DFT results

Crystal, System, Method, Highest occupied orbital energy (0.4 Å apart) [eV], Highest occupied orbital energy (0.45 Å apart) [eV], Highest occupied orbital energy (0.5 Å apart) [eV], Highest occupied orbital energy (0.6 Å apart) [eV], Highest occupied orbital energy (0.7 Å apart) [eV], Highest occupied orbital energy (0.8 Å apart) [eV]
isolated neutral N–Ga atom pair, putative electronic ground state, scalar-relativistic r2SCAN, -8.51, -8.38, -8.42, -8.22, -7.81, -7.69